First-principles data

At the DFT-PBE level, monoclinic Cd3HgTe5Zn (Cm, monoclinic) shows a volume per atom of 35.0 A^3/atom.
According to DFT-r2SCAN, Lu2TaNbO8 (I-4m2) has a volume per atom of 14.1 A^3/atom.